{"formula": "Hf1 Mo1 S8 Sn2", "sg": "C2/m", "xc": "GGA-PBEsol", "computed band gap [eV]": 0.00}
{"formula": "Te2 Y1", "sg": "P4/nmm", "xc": "GGA-PBEsol", "computed band gap [eV]": 0.00}
{"formula": "Bi2 Mg1 Na2 Sr1", "sg": "P-4m2", "xc": "PBE0", "remark": "without LO-TO splitting", "highest zone-center phonon frequency [cm-1]": 187}
{"formula": "Ag1 Br1 H1 I1", "sg": "Pm", "xc": "PET-MAD-S 1.6 (machine-learned potential)", "remark": "without LO-TO splitting", "highest zone-center phonon frequency [cm-1]": 2324}